Computed values

| Formula | Symmetry | Case | Theory | Remark | Result |
|---|---|---|---|---|---|
| K₃LaF₆(010) surface | C2/m, #12 | 13.3 Å thick | HISS+SOC | - | conduction band minimum below the vacuum level 1.40 eV |
| Nb₂W₂S₅Te₃ | Pm, #6 | Ta on the Nb site (4-fold site), site fraction 1/4 | HSE06+D3(BJ) | - | DOS within ~0.4 eV of E_F 0.303 states/eV per atom |
| Y₄PtZn₂Al(112̄0) surface | R3̄m, #166 | 12.4 Å thick | BEEF-vdW | doubtful: it includes the strain energy of another functional's geometry | surface energy γ 1.10 J/m2 |
| PtCu₃Al | R3m, #160 | neutral Pt vacancy, 35-atom supercell | DFT (r2SCAN) | - | mean outward relaxation of the nearest neighbours around the defect -0.048 Å; greatest distance moved by any host atom 0.061 Å |
| SnO2 | Fd-3m | (001) surface, 9.0 Å film | DFT (r2SCAN) | - | surface energy γ 1.05 J/m2 |
| TaNb₅As₂P₄ | Cm, #8 | neutral As vacancy (site 2 of 2), 36-atom supercell | hybrid DFT (HSE06) | - | DOS within ~0.4 eV of E_F 0.253 states/eV per atom |
| PdPbF₆(112̄0) surface | R3̄m, #166 | 3.7 Å thick | r²SCAN+rVV10 | - | conduction band minimum below the vacuum level 6.54 eV |
| UPdSb₂ | P4/nmm, #129 | - | rVV10 | - | DOS within ~0.4 eV of E_F 1.517 states/eV per atom; maximum local spin moment 1.843 μB |
| KNa₂LaCl₆ | R3, #146 | neutral La-on-Na antisite (site 2 of 2), 30-atom supercell | DFT-LDA | doubtful | total magnetization of the cell 0.000 μB; maximum local spin moment 0.000 μB |
| Pd₄Au₃Al | I4/mmm, #139 | - | DFT (r2SCAN) | - | unit cell dimension a 4.129 Å; c 14.71 Å |
| Zr₃S₃Se₂Te | Cm, #8 | freestanding sheet, layer count 1 | r²SCAN+D3(BJ) | - | ionization potential (IP) 5.39 eV |
| beta-ZnC₂O₄ | - | Ga on the Zn site, site fraction 1/6 | r²SCAN+D3(BJ)-ATM | - | total magnetization of the cell 1 μB; maximum local spin moment 0.070 μB |